mBEEF predicts that the (100) surface of Rb2PBr5 [I4mm] (7.7 Å film) (remark: doubtful: it includes the strain energy of another functional's geometry) has an E_surf of 0.09 J/m2. DFT (r2SCAN) gives the (110) surface plane of Hf3CuC [Cmcm] (film thickness 6.3 Å) an E_surf of 2.41 J/m2. hybrid DFT (HSE06) predicts that the (10-11) surface plane of Zn2InSb2 [P-3m1] (film thickness 13.4 Å) (remark: doubtful: it includes the strain energy of another functional's geometry) has an E_surf of 0.30 J/m2. rev-vdW-DF2 gives the (001) surface of Ti2Rh3 [I4/mmm] (7.5 Å film) (remark: doubtful: it includes the strain energy of another functional's geometry) an E_surf of 1.93 J/m2. hybrid DFT (HSE06) gives the (101) surface plane of Y5PtAu4 [P4/mmm] (film thickness 13.9 Å) (remark: doubtful: it includes the strain energy of another functional's geometry) an E_surf of 1.25 J/m2. hybrid DFT (HSE06) predicts that the (110) surface plane of SrGaSb [Pnma] (film thickness 8.3 Å) (remark: doubtful: it includes the strain energy of another functional's geometry) has an E_surf of 0.58 J/m2. HISS predicts that the (10-11) surface plane of LaAg8Te6 [R-3] (film thickness 12.6 Å) (remark: doubtful: it includes the strain energy of another functional's geometry) has an E_surf of 0.29 J/m2. MACE-MPA-0 (machine-learned potential) gives the (11-20) surface plane of Hg3ZnSe2Te2 [R3m] (film thickness 11.0 Å) an E_surf of 0.05 J/m2. hybrid DFT (HSE06) predicts that the (110) surface plane of La2Ni2Au [Cmmm] (film thickness 11.3 Å) (remark: doubtful: it includes the strain energy of another functional's geometry) has an E_surf of 1.14 J/m2. DFT (PBEsol) gives the (100) surface plane of CoPdSi [P4/nmm] (film thickness 14.0 Å) an E_surf of 2.25 J/m2. MS1 gives the (001) surface plane of perovskite SrIrO3 [Pnma] (film thickness 11.0 Å) (remark: doubtful: it includes the strain energy of another functional's geometry) an E_surf of 1.05 J/m2. TPSS predicts that the (010) surface plane of Pb3SSe2 [P21/m] (film thickness 6.4 Å) (remark: doubtful: it includes the strain energy of another functional's geometry) has an E_surf of 0.44 J/m2. PET-OMat-S (machine-learned potential) predicts that the (001) surface plane of Y4PdNi [C2/c] (film thickness 5.1 Å) has an E_surf of 0.82 J/m2. DFT (r2SCAN) predicts that the (100) surface plane of Pt2Pd2Ni5 [C2/m] (film thickness 10.4 Å) has an E_surf of 2.16 J/m2. DFT (LDA) predicts that the (100) surface of Ta4AlSi [I422] (6.2 Å film) (remark: doubtful: it includes the strain energy of another functional's geometry) has an E_surf of 3.34 J/m2. PET-MAD-S 1.6 (machine-learned potential) predicts that the (100) surface plane of TaW5 [C2/m] (film thickness 19.0 Å) has an E_surf of 4.16 J/m2.